Simulation summary

In2HfF6 (C2/m) by r2SCAN+rVV10 -> field gradient Vzz (In) -3.72 ×10²¹ V/m², field gradient's asymmetry (In) 0.99, quadrupole coupling size (In) 69.5 MHz, highest NQR line (In) 10.6 MHz, field gradient Vzz (Hf) 9.84 ×10²¹ V/m², field gradient's asymmetry (Hf) 0.16
CeAl₂CmO₆ (Imm2) by r2SCAN+U -> field gradient Vzz (Al) -0.128 ×10²¹ V/m², field gradient's asymmetry (Al) 0.06, quadrupole coupling size (Al) 0.452 MHz, highest NQR line (Al) 0.136 MHz
MoZrHf₂ (P4/mmm) by DFT-r2SCAN -> field gradient Vzz (Hf) 7.92 ×10²¹ V/m², field gradient's asymmetry (Hf) 0.00, quadrupole coupling size (Hf) 645 MHz, highest NQR line (Hf) 138 MHz, field gradient Vzz (Zr) -2.13 ×10²¹ V/m², field gradient's asymmetry (Zr) 0.00
BaZnO2 (P3121) by DFT-r2SCAN -> field gradient Vzz (Ba) -4.48 ×10²¹ V/m², field gradient's asymmetry (Ba) 0.51, quadrupole coupling size (Ba) 25.6 MHz, highest NQR line (Ba) 13.3 MHz, field gradient Vzz (Zn) -6.32 ×10²¹ V/m², field gradient's asymmetry (Zn) 0.34
NbSr₇Si₂N₉ (P2₁/m) by DFT-r2SCAN -> field gradient Vzz (Nb) 12.0 ×10²¹ V/m², field gradient's asymmetry (Nb) 0.16, quadrupole coupling size (Nb) 92.6 MHz, highest NQR line (Nb) 15.4 MHz
Pd₂Mg₄Ba (P4₂/mnm) by DFT-r2SCAN -> field gradient Vzz (Ba) -4.99 ×10²¹ V/m², field gradient's asymmetry (Ba) 0.87, quadrupole coupling size (Ba) 28.5 MHz, highest NQR line (Ba) 15.9 MHz, field gradient Vzz (Mg) 1.50 ×10²¹ V/m², field gradient's asymmetry (Mg) 0.43
CsC2AsH6Se2 (C2/c) by DFT-r2SCAN -> field gradient Vzz (As) 4.72 ×10²¹ V/m², field gradient's asymmetry (As) 0.66, quadrupole coupling size (As) 35.5 MHz, highest NQR line (As) 19.0 MHz, field gradient Vzz (Se) 54.0 ×10²¹ V/m², field gradient's asymmetry (Se) 0.03
La₆Si₂AsTe₃ (C2/m) by r2SCAN+rVV10 -> field gradient Vzz (Si) 0.40 ×10²¹ V/m², field gradient's asymmetry (Si) 0.01, field gradient Vzz (As) 1.32 ×10²¹ V/m², field gradient's asymmetry (As) 0.62, quadrupole coupling size (As) 9.95 MHz, highest NQR line (As) 5.28 MHz
Sr₆TeSe₃S₂ (C2/m) by r2SCAN+rVV10 -> field gradient Vzz (Te) 2.92 ×10²¹ V/m², field gradient's asymmetry (Te) 0.42, field gradient Vzz (S) -0.38 ×10²¹ V/m², field gradient's asymmetry (S) 0.83, quadrupole coupling size (S) 0.646 MHz, highest NQR line (S) 0.358 MHz
NaBa4Pu3O12 (C2/m) by r2SCAN+U -> field gradient Vzz (Na) 0.048 ×10²¹ V/m², field gradient's asymmetry (Na) 0.04, quadrupole coupling size (Na) 0.121 MHz, highest NQR line (Na) 0.061 MHz
Pd6In2H (Fm-3m) by DFT-r2SCAN -> field gradient Vzz (Pd) -5.99 ×10²¹ V/m², field gradient's asymmetry (Pd) 0.00, quadrupole coupling size (Pd) 95.5 MHz, highest NQR line (Pd) 28.7 MHz, field gradient Vzz (In) 0.00 ×10²¹ V/m², field gradient Vzz (H) 0.00 ×10²¹ V/m²
Bi₂GdO₄At (P4/mmm) by DFT-r2SCAN -> field gradient Vzz (Gd) -4.43 ×10²¹ V/m², field gradient's asymmetry (Gd) 0.00, quadrupole coupling size (Gd) 136 MHz, highest NQR line (Gd) 68.0 MHz, field gradient Vzz (Bi) -19.2 ×10²¹ V/m², field gradient's asymmetry (Bi) 0.00
antiperovskite SnCa₃O by DFT-r2SCAN -> field gradient Vzz (Ca) -3.03 ×10²¹ V/m², field gradient's asymmetry (Ca) 0.00, quadrupole coupling size (Ca) 2.99 MHz, highest NQR line (Ca) 0.641 MHz, field gradient Vzz (Sn) 0.00 ×10²¹ V/m², field gradient Vzz (O) 0.00 ×10²¹ V/m²
ordered CuIn₀.₇₅Al₀.₂₅Se₂ (P1) by DFT-r2SCAN -> field gradient Vzz (Al) 0.053 ×10²¹ V/m², field gradient's asymmetry (Al) 0.72, quadrupole coupling size (Al) 0.186 MHz, highest NQR line (Al) 0.052 MHz
Al₂Sr₃P₄ (Pnnm) by r2SCAN+rVV10 -> field gradient Vzz (Al) -1.03 ×10²¹ V/m², field gradient's asymmetry (Al) 0.59, quadrupole coupling size (Al) 3.65 MHz, highest NQR line (Al) 1.03 MHz
Mn3Rh (I4/mmm) by DFT-r2SCAN -> field gradient Vzz (Rh) 1.36 ×10²¹ V/m², field gradient's asymmetry (Rh) 0.99
GaMgBaGe₂ (I4̄m2) by DFT-r2SCAN -> field gradient Vzz (Ge) -15.1 ×10²¹ V/m², field gradient's asymmetry (Ge) 0.38, quadrupole coupling size (Ge) 71.5 MHz, highest NQR line (Ge) 11.8 MHz
NiFr₂Br₅ (I4mm) by r2SCAN+U+rVV10 -> field gradient Vzz (Fr) 13.9 ×10²¹ V/m², field gradient's asymmetry (Fr) 0.01, field gradient Vzz (Ni) 2.88 ×10²¹ V/m², field gradient's asymmetry (Ni) 0.00, quadrupole coupling size (Ni) 11.3 MHz, highest NQR line (Ni) 5.63 MHz
Nb₁₀SrSiO₁₉ (P6₃) by DFT-r2SCAN -> field gradient Vzz (Sr) 0.82 ×10²¹ V/m², field gradient's asymmetry (Sr) 0.01, quadrupole coupling size (Sr) 6.08 MHz, highest NQR line (Sr) 1.01 MHz, field gradient Vzz (Si) 2.20 ×10²¹ V/m², field gradient's asymmetry (Si) 0.00
Ga₂FeTi₂ (I4₁/amd) by DFT-r2SCAN -> field gradient Vzz (Ga) 6.51 ×10²¹ V/m², field gradient's asymmetry (Ga) 0.82, quadrupole coupling size (Ga) 26.9 MHz, highest NQR line (Ga) 14.9 MHz
GaPd₈Sb₂ (Immm) by DFT-r2SCAN -> field gradient Vzz (Ga) 3.29 ×10²¹ V/m², field gradient's asymmetry (Ga) 0.79, quadrupole coupling size (Ga) 13.6 MHz, highest NQR line (Ga) 7.46 MHz, field gradient Vzz (Sb) -3.38 ×10²¹ V/m², field gradient's asymmetry (Sb) 0.59
SnInSbSe (R3m) by r2SCAN+rVV10 -> field gradient Vzz (In) 3.84 ×10²¹ V/m², field gradient's asymmetry (In) 0.00, quadrupole coupling size (In) 71.6 MHz, highest NQR line (In) 11.9 MHz, field gradient Vzz (Sn) -18.7 ×10²¹ V/m², field gradient's asymmetry (Sn) 0.00
Lu2MoO6 (I41/acd) by DFT-r2SCAN -> field gradient Vzz (Lu) 13.9 ×10²¹ V/m², field gradient's asymmetry (Lu) 0.50, quadrupole coupling size (Lu) 1175 MHz, highest NQR line (Lu) 245 MHz, field gradient Vzz (Mo) -12.8 ×10²¹ V/m², field gradient's asymmetry (Mo) 0.00
RhNiBiO₆ (P4₂nm) by r2SCAN+U -> field gradient Vzz (Bi) 19.4 ×10²¹ V/m², field gradient's asymmetry (Bi) 0.20, quadrupole coupling size (Bi) 198 MHz, highest NQR line (Bi) 32.9 MHz, field gradient Vzz (Ni) -1.13 ×10²¹ V/m², field gradient's asymmetry (Ni) 0.34